Simulation summary

calcium magnesium carbide CaMgC3 in Pmn2_1; DFT (r2SCAN) (remark: doubtful: the cell and its end members may not have kept one structure); energy of mixing from Mg2C3 and Ca2C3 in the Pnnm structure: 27 meV/atom